First-principles data

At the PET-MAD corrected by r2SCAN+rVV10, by classical dynamics level, monoclinic KCu3Te2 (space group C2/m, no. 12) (element: Cu, temperature: 600, vacancies: 4) (remark: the mean slope of a curved Arrhenius plot) shows an activation energy for Cu diffusion with 4% Cu vacancies from MD with a DFT-corrected potential of 0.37 eV.